Simulation summary

MnO₂Se₂Y₂ [P4̄m2, No. 115] / DFT-r2SCAN / ΔHf: -2.69 eV/atom
AuCa₆Pt [Amm2, No. 38] / DFT-r2SCAN / ε2^inter(0.5 eV): 68 / ε2^inter(0.75 eV): 44 / ε2^inter(1 eV): 34 / ε2^inter(1.25 eV): 18 / ε2^inter(1.5 eV): 11 / ε2^inter(2 eV): 7.6